Computed values

CaCu<sub>2</sub>O<sub>8</sub>V<sub>2</sub> (P2<sub>1</sub>/c); DFT (r2SCAN); conduction-band effective mass along b: 7.9 m_0; effective electron mass in the a direction: 11 m_0
Ba<sub>4</sub>LiMo<sub>2</sub>N<sub>7</sub> (P2/c); DFT (r2SCAN); conduction-band effective mass along b: 0.90 m_0; m<sub>e</sub>* at 2° from c: 0.93 m_0; effective electron mass at 2° to the a* axis: 17 m_0
Cs2SrMgAs2 (P-4m2); r²SCAN+rVV10; effective mass of electrons in the (001) plane: 0.20 m_0; effective electron mass in the c direction: 0.29 m_0
Sn3(P2O7)2 (P21/c); DFT (r2SCAN); conduction-band effective mass at 5° from the a axis: 1.5 m_0; conduction-band effective mass along b: 5.3 m_0; electron effective mass in a direction tilted 5 degrees from the perpendicular to the ab plane: 7.6 m_0
K3InPu2O9 (P-3m1); DFT (r2SCAN); effective mass of electrons in the (001) plane: 18 m_0; effective electron mass in the c direction: 6.8 m_0
BiNpO<sub>8</sub>Sc<sub>2</sub> (Cmmm); DFT (r2SCAN); conduction-band effective mass along b: 0.18 m_0; effective electron mass in the a direction: 46 m_0; effective electron mass in the c direction: 49 m_0
Ag<sub>2</sub>BaGeS<sub>3</sub>Se (Cm); r²SCAN+rVV10; electron effective mass in a direction tilted 2 degrees from the perpendicular to the ab plane: 0.19 m_0; conduction-band effective mass along b: 0.20 m_0; conduction-band effective mass at 2° from the a axis: 0.32 m_0
Br<sub>4</sub>Cs<sub>2</sub>I<sub>2</sub>Mn (I4/mmm); r²SCAN+U+rVV10; effective mass of electrons in the (001) plane: 1.2 m_0; effective electron mass in the c direction: 0.18 m_0